Simulation summary

| compound | case | functional | remark | most negative segregation energy from an interstitial site in bulk Al$_3$Sc (negative if segregation is favoured) [eV] |
|---|---|---|---|---|
| F interstitial at the Σ5 (210)/[001] symmetric tilt GB in Cu3Au-type Al$_3$Sc | A = 1.12 nm² per solute | DFT-r2SCAN | not checked against measurements | -1.07 |